First-principles data

K₂W₂O₇ (potassium ditungstate) (P2₁/c); DD-r2SCANH with spin-orbit coupling; calculated energy band gap: 4.9 eV